Crystal  Space group  Method  Remark  Static ε_r  lab value
chalcopyrite AgGaS2  I-42d  PBEsol+D3(BJ)  doubtful  10  static permittivity = 8.37 (chalcopyrite)